Computed values

optPBE-vdW gives the (110) surface of Co₂PtCu₂ in No. 71 (slab thickness = 4.2 Å) a workfunction of 5.22 eV. r²SCAN+D3(BJ) gives the neutral At vacancy (V_At) in LaSAt in No. 166 (calculated in a cell of 24 atoms) a M_tot per cell of 1 Bohr magnetons and a maximum atom-resolved spin moment of 0.087 Bohr magnetons. DFT-PBEsol gives Ti substituting for V (next to 3 F and 3 O) in V4O3F5 in Imm2 (1 in 12) a M_tot per cell of 26 Bohr magnetons and a maximum atom-resolved spin moment of 1.976 Bohr magnetons. DFT-r2SCAN predicts that the (111) surface of Ti₂Co₆B in No. 225 (slab thickness = 16.7 Å) (remark: doubtful) has an electronic density of states near the Fermi level (within about 0.2 eV) of 0.388 states/eV per atom, a spin polarization near the Fermi level of -57.28 % and a maximum atom-resolved spin moment of 1.301 Bohr magnetons. r²SCAN+SOC predicts that the neutral W vacancy (V_W) (next to 2 S and 4 Se) in TaW₃SSe₇ in No. 8 (24-atom supercell, elemental reference states) (remark: doubtful: it includes the strain energy of another functional's geometry) has an E_f of 4.64 eV. DFT-HSE06 predicts that neutral antisite vanadium on the Te sublattice in Cu₃VS₂Te₂ in No. 35 (32-atom supercell, elemental reference states) (remark: doubtful: it includes the strain energy of another functional's geometry) has an E_f of 3.28 eV. When W (Im-3m) is measured, a = 3.165 Å (bcc, 298 K). DFT-r2SCAN gives bcc W an a of 3.170 Å. DFT-HSE06 predicts that ordered Mg₀.₂₅Zn₀.₇₅Se₀.₇₅Te₀.₂₅ in No. 160 has an a of 4.157 Å, a c lattice constant of 40.83 Å, a volumetric mass density of 4.770 g cm⁻³, a nearest-neighbor distance averaged over all atoms of 2.498 Å and a minimum interatomic distance of 2.462 Å. SevenNet-l3i5 (machine-learned potential) gives neutral antisite Nb on the Co sublattice (Nb_Co) (site 6 of 6) in Nb₃MoCo₈ in No. 8 (36-atom supercell, elemental reference states) an E_f of 0.60 eV. PBEsol+D3(BJ) predicts that a neutral F interstitial defect (Fᵢ) in BeH₂ in No. 122 (calculated in a cell of 48 atoms) has a calculated width of the largest electronic gap close to E_F of 2.472 eV and a calculated energy gap between occupied and unoccupied states of 0.000 eV. DFT-r2SCAN gives Ta on the Hf site (Ta_Hf) in HfZr₃WC₅ in No. 160 (substituted fraction x = 1/4) (remark: doubtful: the cells may differ in a second way, such as a distortion that only some of them made, so their differences needn't come from the stated change) an electronic density of states near the Fermi level (within about 0.4 eV) of 0.188 states/eV per atom. DFT-HSE06 predicts that the (100) surface of ordered Cd₀.₆Zn₀.₄Te in No. 119 (slab thickness = 4.5 Å) has a nearest-neighbor distance averaged over all atoms of 2.663 Å, a slab thickness between the outermost nuclei of 2.791 Å and a minimum interatomic distance of 2.579 Å. rVV10 gives Ce on the Hf site (Ce_Hf) in HfS₃ in No. 11 (substituted fraction x = 1/12) an energy of substitution of -0.54 eV. DFT-r2SCAN predicts that a neutral Co interstitial (Coᵢ) in LaYCo₂ in No. 38 (calculated in a cell of 28 atoms) has an electronic density of states near the Fermi level (within about 0.4 eV) of 0.877 states/eV per atom, a spin polarization near the Fermi level of -18.94 %, a M_tot per cell of 11.02 Bohr magnetons and a maximum atom-resolved spin moment of 1.586 Bohr magnetons. DFT-r2SCAN predicts that neutral antisite Zr on the Al sublattice (Zr_Al) (site 3 of 3) in ZrAl₃ in No. 12 (calculated in a cell of 32 atoms) has an average nearest-neighbor outward relaxation at the defect site of 0.037 Å and a maximum displacement of a host atom from its unrelaxed position of 0.091 Å. PET-MAD-S 1.6 (machine-learned potential) predicts that Ra₂LuMoO₆ in No. 225 has a mean atomic volume of 14.9 Å³ per atom. r²SCAN-L gives Hg on the Al site (Hg_Al) in NbWAlC in No. 164 (substituted fraction x = 1/8) an electronic density of states near the Fermi level (within about 0.4 eV) of 0.426 states/eV per atom. rVV10 gives Sb on the S site (Sb_S) (site 4 of 5) in ordered W₀.₇₅Mo₀.₂₅S₁.₂₅Te₀.₇₅ in No. 1 (substituted fraction x = 1/10) (remark: doubtful: it relaxed to a cell whose proportions differ from the given one's by over 8%) an energy of substitution of 2.36 eV. PET-OMat-S (machine-learned potential) gives neutral antisite Au on the Sc sublattice (Au_Sc) in MgScAu₄Al₂ in No. 166 (32-atom supercell, elemental reference states) an E_f of 2.13 eV. DFT-r2SCAN predicts that Mg6STe5 in C2/m has a bulk elastic modulus of 53 GPa. DFT-PBEsol gives Fe₅Rh₃ in No. 229 an a of 5.872 Å, a volumetric mass density of 9.646 g cm⁻³, a nearest-neighbor distance averaged over all atoms of 2.542 Å and a mean nearest-neighbour (NN) distance of rhodium for a coordination number of 8 of 2.542 Å. DFT-HSE06 gives ordered NaSe₀.₂₅S₀.₇₅ in No. 156 a heat of formation of -0.91 eV/atom. DFT-r2SCAN gives the neutral Mn vacancy (V_Mn) in Ca₂MnSnSe₄ in No. 10 (calculated in a cell of 32 atoms) an average nearest-neighbor outward relaxation at the defect site of 0.177 Å and a maximum displacement of a host atom from its unrelaxed position of 0.209 Å. DFT-r2SCAN predicts that Nb on the Zr site (Nb_Zr) (site 3 of 3) in HfZr₅N₅ in No. 2 (substituted fraction x = 1/15) has an energy of substitution of 1.20 eV.